{"formula": "the reaction AlHCl* → AlCl* + H* on Al/Cu-terminated θ-CuAl2(101)", "xc": "harmonic transition-state theory on optB88-vdW//rev-vdW-DF2", "remark": "the same calculation in rev-vdW-DF2 missed its lab check on barriers", "decadic logarithm of the forward rate coefficient in s⁻¹ at 200 °C": 9.3, "decadic logarithm of the forward rate coefficient in s⁻¹ at 300 °C": 10.0, "decadic logarithm of the forward rate coefficient in s⁻¹ at 400 °C": 10.5, "log10 of the backward rate constant in site⁻¹ s⁻¹ at 300 °C and unit coverages": 9.1}
{"formula": "ordered Hf0.5Zr0.5O2", "sg": "Pc, no. 7", "case": "substitutional Mn on the Hf site, polar orthorhombic phase, Hf and Zr in alternate (001) planes, charge +1, spin 2, about C1 symmetry, nucleus: Mn with 6 O at 1.87 to 1.99 Å, part of the defect and with the most spin", "xc": "HSE06 hybrid DFT", "remark": "transition-metal guests' couplings missed their lab check; a state with opposed spins is lower; the ground state is unsure; the orbital term is left out, and may be large", "⁵⁵Mn isotropic hyperfine coupling constant [MHz]": -99.7, "A_aniso(⁵⁵Mn) (A∥ = A_iso + 2A_aniso) [MHz]": -6.09}
{"formula": "alpha-alumina", "case": "defect pair of substitutional C on the O site and H in an interstitial position, spin state with total moment 1 μB for defect charge -2 and 0 μB for defect charge -3", "xc": "HISS", "remark": "one charge is never the lowest (negative U); the pair isn't bound at some charges", "generalized coordinate change ΔQ, charge states -2/-3 [amu^½ Å]": 2.80, "maximum ionic displacement between the -2 and -3 charge states [Å]": 0.32}
{"formula": "hydroxyl-bearing (111) face of In2O3 (bixbyite structure) with 3.4 OH per nm² in bridging sites", "case": "those unreacted O-H bonds that were held in place (5 per cell) around the step O-H* + SiMe3(NMe2) → O-SiMe3* + HNMe2, supercell cross-section 1.8 nm²", "xc": "finite-field PBEsol", "remark": "not checked against measurements; the product may have lower forms; each bond is taken as a local mode", "total infrared stretching intensity after the reaction step, polarised perpendicular to the surface [km/mol]": 80}
{"formula": "Pt2Al3", "sg": "P-3m1, no. 164", "case": "isolated [0001] nanowire with a diameter of 0.44 nm, made, 5-atom Al3Pt2 repeat unit", "xc": "PBEsol + non-self-consistent spin-orbit coupling on rescaled r2SCAN geometries", "density of states at the Fermi level [states/(eV atom)]": 0.165}
{"formula": "bond-breaking step HCOOH* → HCO* + OH* on Mo(110) with a pre-adsorbed (Cp) layer of 2.3 nm⁻²", "case": "cell cross-section 1.75 nm^2", "xc": "rev-vdW-DF2", "C–O distance in the transition state, breaking bond [Å]": 1.87, "TS imaginary mode frequency with a frozen slab (absolute value) [cm⁻¹]": 380, "q_Bader(ads) at the TS [e]": -1.20, "ZPE difference between transition state and initial state [eV]": -0.06}
{"formula": "amorphous In-Zn-O with In:Zn = 1:2", "case": "In atom (bonded to 5 O; 2.64 Å from the defect) at an O vacancy holding two H (charge +2; as one H on metal and a hydroxyl; the missing O was bonded to 2 In and 2 Zn; nearest metals Zn at 1.9 Å, In at 2.4 Å, Zn at 2.7 Å, In at 2.7 Å and Zn at 3.1 Å)", "xc": "r2SCAN meta-GGA", "remark": "such values missed their lab check, which had only other elements; a learned potential made the glass", "¹¹⁵In nuclear quadrupole coupling constant (C_Q) [MHz]": -165, "η (EFG)": 0.20}
{"formula": "oxygen vacancy with incorporated nitrogen near the interface between amorphous HfO2 and the amorphous In2O3 beneath it", "case": "distance from interface 1 into the amorphous HfO2: 1.0 Å", "xc": "HISS", "remark": "one site in one model; a lower structure may be missing; the defect moves or rebonds away from this site; includes a wider rearrangement of the stack; not checked against measurements", "nitrogen binding energy (positive when bound, relative to the free atom) for EF at the top of the valence band of amorphous In2O3 [eV]": 8.49, "N binding energy with EF at midgap of a-In2O3 (free-atom reference, positive = bound) [eV]": 4.05}
{"formula": "Au/Zr(0001) (single adatom)", "xc": "DFT (PBEsol)", "remark": "the same calculation in r2SCAN+rVV10 missed its lab check on metal adatoms", "Eb of the adatom relative to the free atom (negative = bound) [eV]": -4.695}
{"formula": "A-lanthanum oxide", "case": "substitutional vanadium on the La site, charge +1, spin 1/2, about Cs symmetry, nucleus: La with 7 O at 2.37 to 2.72 Å, 3.97 Å from the atom with the most spin, mean of 2 alike", "xc": "r2SCAN on HSE06 geometries", "remark": "hardly checked against measurements for such a metal; the isotropic part lacks core polarization", "¹³⁹La isotropic hyperfine coupling constant [MHz]": -3.21, "anisotropic ¹³⁹La hyperfine coupling constant b (A∥ = a + 2b) [MHz]": -0.23}
{"formula": "hafnon (hafnium silicate)", "case": "defect pair of substitutional La on the Hf site and a Si antisite on the Hf site, charge -2, spin 1/2, about C1 symmetry, nucleus: Hf with 8 O at 2.00 to 2.36 Å, 3.94 Å from the atom with the most spin", "xc": "HSE06 hybrid DFT", "Voronoi atomic spin population ρ [electrons]": 0.002, "integrated d spin density inside the atomic PAW sphere [electrons]": 0.002}
{"formula": "MgO", "sg": "Fm-3m", "case": "vanadium (V, which isn't a vacancy) on Mg's site, charge +1, spin 1, about D4h symmetry, nucleus: Mg with 6 O at 2.08 to 2.13 Å, 3.0 Å from the atom with the most spin, mean of 8 alike", "xc": "HSE06 hybrid DFT", "remark": "the isotropic part lacks core polarization", "²⁵Mg HFC principal component Aii (smallest in magnitude) [MHz]": -0.25, "intermediate-magnitude principal value of the ²⁵Mg hyperfine tensor [MHz]": -0.25, "largest-magnitude ²⁵Mg A-tensor eigenvalue [MHz]": -0.77}
{"formula": "aluminum nitride", "case": "defect pair of substitutional Hf on the Al site and substitutional Hf on the Al site, charge -1, spin 1/2, about Cs symmetry, nucleus: Al with 4 N at 1.85 to 1.91 Å, 3.34 Å from the atom with the most spin, mean of 2 alike", "xc": "r2SCAN on HSE06 geometries", "Voronoi atomic spin population ρ [electrons]": 0.003}
{"formula": "cubic Y2O3", "sg": "Ia-3", "case": "Si on Y's site next to Si on Y's site, charge +1, spin 1/2, on the Y site with 6 O at a mean 2.28 Å and the Y site with 6 O at a mean 2.28 Å, about C1 symmetry, nucleus: O with 4 Y at 2.24 to 2.29 Å, 4.23 Å from the atom with the most spin", "xc": "r2SCAN on HSE06 geometries", "remark": "this charge is never the stable one", "¹⁷O NQCC [MHz]": -1.11, "Voronoi atomic spin population ρ [electrons]": 0.059}
{"formula": "gaseous TeH(OMe)", "case": "name: hydrido(methoxo)tellurium", "xc": "G0W0@ωB97X-D3(BJ)//ωB97X-D3(BJ)", "remark": "not checked against measurements", "binding energy of occupied level 8, counted from the highest, with levels of like energy grouped [eV]": 22.5, "binding energy of occupied level 9, counted from the highest, with levels of like energy grouped [eV]": 30.9}
{"formula": "galena (lead sulfide)", "case": "substitutional Er on the Pb site", "xc": "HSE06 + a hydrogenic model with r2SCAN's band mass", "remark": "spin-orbit coupling matters here, and is left out; this method missed its lab check; 4f levels left out", "E(1+/0) - E_VBM [eV]": 0.80, "E_CBM - E(1+/0) [eV]": 0.00}
{"formula": "bilayer of GaSe-type Ga2SeTe (Se-Ga-Ga-Te from the bottom) sliding from AbbA BaaB to AbbA CbbC stacking", "case": "site order: bottom to top, uppercase = anion", "xc": "DFT-LDA", "remark": "not checked against measurements", "peak interlayer shear stress (out of AbbA CbbC stacking) [MPa]": 355}
{"formula": "amorphous In-Zn-O with In:Zn = 1:1", "case": "mean spectrum of 8 random O atoms, quenched sample no. 5, free of defects, convolved with a 1 eV broadening function, energies calibrated on the observed peak of ZnO", "xc": "r2SCAN with a full core hole", "remark": "such values missed their lab check; a learned potential made the glass", "E_onset (O K-edge, σ = 0.25 Mb) [eV]": 531.66, "E_centroid (O K-edge XAS, 528–548 eV) [eV]": 538.21, "X-ray absorption peak energy Ep (O K edge, 1st of 2 peaks) [eV]": 533.7, "O K-edge NEXAFS peak energy (2nd peak out of 2) [eV]": 537.5}
{"formula": "InAs (F-43m) at a substitutional Hg doping level of 5.6×10²⁰ cm⁻³ (In-site dopant fraction x = 3.12%)", "case": "regular array of uncharged dopant atoms, r2SCAN+rVV10-optimized cell of the undoped host, spin-orbit effects omitted", "xc": "TASK on r2SCAN geometries", "remark": "not checked against measurements", "hole–dopant coupling strength (RMS matrix element × cell volume, Δk = 0.52 Å⁻¹, 0.24 eV from the VBM) [eV Å³]": 85}
{"formula": "amorphous indium gallium zinc oxide with an atomic ratio of In:Ga:Zn = 1:3:6", "case": "O atom (bonded to 2 Ga and 1 Zn at 1.82 to 2.10 Å), defect-free quenched configuration #5", "xc": "HSE06 on r2SCAN geometries", "remark": "such values missed their lab check; a learned potential made the glass", "¹⁷O quadrupolar coupling constant C_Q [MHz]": 6.35}
{"formula": "SiF2CH3 adsorbed on Si/Ti-terminated Ti5Si3(0001)", "xc": "r2SCAN+rVV10//rev-vdW-DF2", "remark": "the same calculation in rev-vdW-DF2 missed its lab check; run without spin, with rev-vdW-DF2's change with spin added; the program warned about an electronic state", "ΔE_form (ref. CH4(g), SiH4(g), HF(g), H2(g)) [eV]": -4.42}
{"formula": "Si(100)-(2×1), with one H on each dimer atom", "case": "reaction Si-H* + Ti(OMe)4 → Si-Ti(OMe)3* + MeOH (ligand exchange on a hydrogen-ended surface), 1.18 nm² cell", "xc": "r2SCAN+rVV10", "remark": "so low a frequency is only rough", "TS imaginary frequency (lower bound) [cm⁻¹]": 165}
{"formula": "amorphous Ga-Zn-O with Ga:Zn = 5:1", "case": "Ga atom (bonded to 5 O; to 4 O without the defect; 3.67 Å from the defect) at an O vacancy (charge 0; the missing O was bonded to 3 Ga; nearest metals Ga at 1.4 Å, Ga at 1.6 Å, Ga at 2.6 Å, Ga at 3.3 Å and Ga at 3.3 Å)", "xc": "HSE06 on r2SCAN geometries", "remark": "such values missed their lab check; a learned potential made the glass; includes a lasting rearrangement of the glass", "gallium-71 quadrupolar coupling C_Q [MHz]": -20.2}
{"formula": "trinickel silicide", "sg": "Pm-3m, no. 221", "case": "solute Nb atoms, element-rich limits at μi = μi(pure element) or where a vacancy formation energy reaches zero, other compounds neglected", "xc": "r2SCAN meta-GGA", "remark": "not checked against measurements; a lower, disordered structure isn't counted; this route is in doubt", "equilibrium Ea for interstitial diffusion from the ground-state site, Ni-rich [eV]": 6.94, "equilibrium Ea for interstitial diffusion from the ground-state site, Si-rich [eV]": 5.62}